Simulation summary

| compound | system | theory | remark | result |
|---|---|---|---|---|
| the reaction Rh(cyclo[C(CH2)CHCHCHCH])(chd)* → Rh(chd)* + cyclo[C(CH2)CHCHCHCH]* on Rh(211) | chd: 1,3-cyclohexadiene | r²SCAN+rVV10//rev-vdW-DF2 | this method puts whole depositions too far uphill; a bond is so stretched that an adsorbate may be little more than its pieces; the slab's lower magnetic state isn't used | reaction energy for separately adsorbed reactants and products -0.71 eV |
| SiCl3CH3* dissociation to SiCl2CH3* + Cl* at the (0001) surface of ruthenium | - | r²SCAN+rVV10//rev-vdW-DF2 | not checked against measurements | reaction energy for separately adsorbed reactants and products -2.40 eV |
| dissociation of adsorbed NCCN into 2 adsorbed CN on Mo(321) | - | optB88-vdW//rev-vdW-DF2 | not checked against measurements | reaction energy for separately adsorbed reactants and products -1.33 eV |
| a-Si3N4 surface at coverages of 4.3 nm⁻² for F and 4.3 nm⁻² for NH | reaction F* + HfCl4 → Cl* + HfFCl3, in-plane cell area 1.16 nm² | r²SCAN+rVV10 | not checked against measurements; its edge-sharing tetrahedra may be unusually reactive; one patch of a glass that a learned potential made; the slab has a lower form | reaction energy to the adsorbed products, relative to the separated reactants -0.62 eV; overall reaction energy, separated reactants to separated products 0.35 eV; energy of desorption of the volatile product 0.97 eV |
| bare Pt(111) | reaction [C2H4O]H* + MoO2Cl2 → [C2H4O]MoO2Cl* + HCl at a full inhibitor layer of ethanol (bound by EtOH → C2H5O* + ½ H2; 4.2 per nm²), less one molecule per cell,, 1.67 nm² cell | r²SCAN+rVV10 | not checked against measurements | reaction energy to the adsorbed products, relative to the separated reactants -0.34 eV; overall reaction energy, separated reactants to separated products -0.37 eV |
| a-SiO2 with an OH site density of 4.1 sites/nm² | reaction O-H* + HfI4 → O-HfI3* + HI at a full inhibitor layer of acetic acid (bound by AcOH + OH* → C2H3O2* + H2O; 3.4 per nm²), less one molecule per cell,, in-plane cell area 1.45 nm² | rev-vdW-DF2//r²SCAN+rVV10 | not checked against measurements; one patch of a glass that a learned potential made; the separated products may be too high; the slab has a lower form | overall reaction energy, separated reactants to separated products -0.74 eV |
| chlorinated monoclinic HfO2(-111), with 9.2 Cl per nm² | ligand transfer Cl* + Sn(acac)2 → acac* + SnCl(acac), which hands acac to a top Hf atom (originally bonded to 4 O and 3 Cl), 1.31 nm² cell | rev-vdW-DF2//r²SCAN+rVV10 | not checked against measurements; a far lower form of the product probably exists; includes the strain of a crowded layer | overall reaction energy, separated reactants to separated products -0.17 eV; reaction energy from the separated reactants to the adsorbed products, before desorption -0.82 eV; E_des(product) 0.64 eV |
| a-Al2O3 with an OH site density of 7.2 sites/nm² | reaction O-H* + SiMe(NMe2)3 → O-SiMe(NMe2)2* + HNMe2 (SiMe(NMe2)3 = tris(dimethylamino)(methyl)silane), in-plane cell area 1.11 nm² | optB88-vdW//r²SCAN+rVV10 | not checked against measurements; one patch of a glass that a learned potential made; the slab has a lower form | overall reaction energy, separated reactants to separated products -1.22 eV |